Computed values

Q: What does r²SCAN+rVV10 give for the Th-Ni compound Th$_{3}$Ni (#63)?
A: The compression modulus is 71 GPa.

Q: What does DFT-HSE06 give for ErOF (#166) (remark: 4f levels left out)?
A: The calculated E$_{g}$ (direct) is 6.86 eV and the calculated band gap with SOC is 6.83 eV.

Q: What does DFT-r2SCAN give for the (0 1 0) surface of Ag$_{2}$ZnSiTe$_{3}$S (#8)?
A: The non-dissociative CH$_{4}$ adsorption energy with the r2SCAN functional is -0.11 eV.

Q: What does r²SCAN+rVV10 give for scandium hafnium carbide (Sc$_{5}$HfC$_{4}$) (#12)?
A: The shear modulus is 89 GPa and the modulus of elasticity is 215 GPa.

Q: What does the study of a defect in HSE06 (with r²SCAN's lattice and size correction) give for a chromium-for-germanium substitution (Cr$_\text{Ge}$) in MgCdGe$_{2}$P$_{4}$ (#82)?
A: The acceptor transition level of the defect above the valence band maximum (HSE06) is 1.04 eV and the distance of the deepest charge transition level from the closer band edge, calculated with HSE06 is 1.04 eV.

Q: What does DFT-r2SCAN give for the Ta-Ni compound Ta$_{3}$Ni$_{7}$ (#2)?
A: The net magnetic moment μ is 0.00 μ_B/atom.

Measurements on ZnGeN2 (Pna21) find a band gap of 3.3 eV (approximate value).
Q: What does DFT-HSE06 give for beta-NaFeO2-type ZnGeN$_{2}$?
A: The calculated E$_{g}$ (direct) is 3.21 eV.

Q: What does DFT-r2SCAN give for the Au-Ga compound Au$_{4}$Ga (#11)?
A: The cell volume per atom is 17.4 Å³/atom.

Q: What does r²SCAN+rVV10 give for C6H6O8N4F4 (P21/c)?
A: The net magnetic moment μ is 0.00 μ_B/atom.

Task: estimate the DFT-r2SCAN result for the Fe-Co compound FeCo$_{4}$ (#87).
Answer: formation energy -0.08 eV/atom

Q: What does r²SCAN+rVV10 give for gadolinium copper oxide (Gd$_{3}$CuO$_{6}$) (#206)?
A: The shear modulus is 46 GPa and the modulus of elasticity is 125 GPa.

Task: estimate the r²SCANh result for MgBe7Ge8As4P12 (P1).
Answer: calculated band gap with SOC 1.55 eV, volumetric mass density 3.76 g/cm³ and formation energy with respect to competing phases 32 meV atom⁻¹

Task: estimate the DFT-HSE06 result for Sr16YSc15O40 (Cm).
Answer: calculated E$_{g}$ (direct) 5.44 eV and calculated band gap with SOC 5.34 eV

Q: What does r²SCAN+rVV10 give for cesium zirconium telluride (Cs$_{4}$ZrTe$_{4}$) (#2)?
A: The compression modulus is 11 GPa.

Task: estimate the DFT-r2SCAN result for Na2ZrS3 (C2/m).
Answer: net magnetic moment μ 0.00 μ_B/atom

Q: What does G0W0@r²SCAN (with r²SCAN's spin-orbit coupling added) give for anti-Ruddlesden-Popper Sr$_{4}$Sb$_{2}$O?
A: The calculated spin-orbit-corrected G0W0 minimum direct gap is 2.03 eV and the calculated difference between the direct and fundamental band gaps (G0W0+SOC) is 0.15 eV.

Q: What does DFT-r2SCAN give for hafnium cadmium nitride (Hf$_{2}$CdN) (#63)?
A: The elongation of the crystal's equilibrium form is 1.1, the equilibrium crystal shape (ECS) flatness is 1.346, the dominant facet family's share of the equilibrium crystal shape (ECS) area is 27 %, the Wulff-averaged surface energy is 1.54 J/m2, the formation energy of a 5-nanometer particle is -0.799 eV/atom and the sphericity Ψ of the equilibrium particle shape is 0.91.

Q: What does the study of a defect (r²SCAN, against HSE06's band edges) give for interstitial H in MgHgZn2S4 (I-42m)?
A: The E$_{form}$ (mid-gap Fermi level, growth conditions favoring the defect) is 1.28 eV.

Task: estimate the DFT-r2SCAN result for Ti$_{6}$GeN (#166).
Answer: cell volume per atom 15.2 Å³/atom

Q: What does DFT-r2SCAN give for zirconium titanium indium nitride (ZrTiInN) (#164)?
A: The formation energy is -1.19 eV/atom.

Q: What does DFT-r2SCAN give for Rb$_{2}$InGe$_{4}$As$_{7}$ (#8)?
A: The formation energy is -0.17 eV/atom.

Q: What does DFT-r2SCAN give for the Li-Cu compound LiCu$_{3}$ (#65)?
A: The volumetric mass density is 7.06 g/cm³, the formation energy with respect to competing phases is 29 meV atom⁻¹, the cohesive energy E$_{c}$ is 3.31 eV/atom and the total DOS at the Fermi energy is 0.29 per eV per atom.

Q: What does RPBE give for the (1 1 1) surface of Cr-Au compound CrAu$_{3}$ (#221) (slab: large)?
A: The E$_{ad}$ of N using RPBE is 1.02 eV.

Task: estimate the HSE06, as a correction to r²SCAN+rVV10 result for the (1 0 0) surface of Cu$_{2}$ZnSiTe$_{4}$ (#121) (remark: a learned potential puts a cut that couldn't be used 0.05 J/m² lower).
Answer: ionization energy (HSE06) 6.09 eV and E$_{vac}$ − E$_{C}$ (HSE06) 4.92 eV

Task: estimate the DFT-r2SCAN result for ScTiNi2Sn2 (R3m).
Answer: elongation of the crystal's equilibrium form 1, equilibrium crystal shape (ECS) flatness 1.07, dominant facet family's share of the equilibrium crystal shape (ECS) area 23 %, Wulff-averaged surface energy 1.63 J/m2, formation energy of a 5-nanometer particle -0.377 eV/atom and sphericity Ψ of the equilibrium particle shape 0.96

Task: estimate the DFT-r2SCAN result for scandium zirconium nitride (ScZr$_{4}$N$_{5}$) (#87).
Answer: H adsorption energy (r2SCAN) -0.27 eV

Q: What does DFT-r2SCAN give for the (1 0 0) surface of Fe-Pt compound Fe$_{4}$Pt$_{5}$ (#139)?
A: The surface energy σ is 2.05 J/m2.

Task: estimate the DFT-r2SCAN result for the Zr-Be-Zn compound Zr$_{2}$Be$_{2}$Zn (#127).
Answer: net magnetic moment μ 0.00 μ_B/atom

Task: estimate the DFT-r2SCAN result for the neutral nitrogen vacancy (V$_\text{N}$) in hafnium titanium nitride (HfTi$_{2}$N) (#65).
Answer: change in net magnetic moment per vacancy 0.00 Bohr magnetons

Task: estimate the DFT-r2SCAN result for the (1 1 0) surface of copper hafnium nitride (CuHf$_{6}$N$_{4}$) (#63).
Answer: surface energy σ 2.30 J/m2

Q: What does DFT-PBEsol give for V$_{3}$AsN (#63) (rich: N)?
A: The surface energy of the easiest face's energetically favored termination at the upper limit of the N chemical potential is 1.29 J/m2 and the work function Φ for the most stable facet and termination at the N-rich limit is 4.15 eV.

Task: estimate the DFT-r2SCAN result for the (10$\bar{1}$1) surface of LaHfSbO$_{6}$ (#149).
Answer: surface energy σ 1.06 J/m2